r2SCAN gives Y at the Σ13 symmetric tilt grain boundary of bcc Mo with boundary plane (431) and tilt axis [-111] (substituting on the most open Mo site, one solute atom per 1.01 nm²) (remark: this method missed its lab check) a segregation energy relative to a substitutional site in bulk Mo (negative = favorable segregation) of -1.67 eV.